Computed values

Formula	System	Theory	Remark	log10 of the reactive sticking coefficient at 300 °C, neglecting site blocking by the layer
reaction SiH(CH3)3* → SiH(CH3)2* + CH3* on Ru(0001) precovered with 3.1 Me-amd per nm²	1.59 nm² cell, Me-amd: N,N'-dimethylacetamidinate	harmonic transition-state theory on RPBE//rev-vdW-DF2	the barrier may be too high, as the path starts above the reactants' lowest state; the barrier may be too low, as DFT didn't follow the whole path; may be too fast, as any rise to the separated fragments isn't counted	-36.5